Simulation summary

formula; theory; result
O-doped Ru (11-22) GB (interstitial site 3); r2SCAN (our DFT code, on a learned potential's structure, coarse mesh); average segregation energy per defect -0.17 eV
Σ19(331) Rh grain boundary with B at interstitial site 1 and Si at the tight substitutional site; LDA (CP2K, on a learned potential's structure); specific GB resistivity γ 0.866 fΩ m²